First-principles data

Task: estimate the rev-vdW-DF2 result for a free-standing 2D crystal of Pb$_4$Te$_3$Se (remark: doubtful: the cell and its end members may not have kept one structure).
Answer: ΔE$_{mix}$ vs. isostructural 2D PbSe and 2D PbTe 13.31 meV atom⁻¹